DFT results

CaGaH5 (P21) by HSE06 (remark: without LO-TO splitting) => highest-frequency Γ mode without LO–TO splitting 1949 cm^-1
VNi intermetallic (No. 123) by LDA => single-crystal elastic constant C13 178.2 GPa, single-crystal elastic constant C33 404.2 GPa, single-crystal elastic constant C44 153.4 GPa, Poisson's ratio (Voigt–Reuss–Hill average) 0.326, polycrystalline longitudinal sound velocity 6.768 km/s, polycrystalline transverse sound velocity 3.438 km/s
MoWGe2Si2 (No. 65) by PBEsol (remark: without LO-TO splitting) => highest-frequency Γ mode without LO–TO splitting 394 cm^-1
kesterite-type Li2CuPS4 by LDA => hole effective mass (harmonic mean over directions) 1.056 m_e, Hill shear modulus 20.75 GPa, E_Hill 55.12 GPa, single-crystal elastic constant C11 74.23 GPa, single-crystal elastic constant C12 37.56 GPa, single-crystal elastic constant C13 47.04 GPa
Ni2CuAl3 intermetallic (No. 65), under 10 GPa by r2SCAN => V/N 11.4 A^3/atom
RhIn2 intermetallic (No. 140) by WC => ΔH_f -0.31 eV per atom
Te2SeSO8 (Cm), +2% biaxial strain in the (010) plane by r2SCAN => minimum optical phonon frequency ω_min at the Γ point (imaginary modes negative) -79.15 cm^-1, orientationally averaged electronic relative permittivity ε_r,∞ 4.105, directionally averaged long-wavelength refractive index 2.026
Hf2ZrAl (P4/mmm) by r2SCAN => ΔH_f -0.27 eV per atom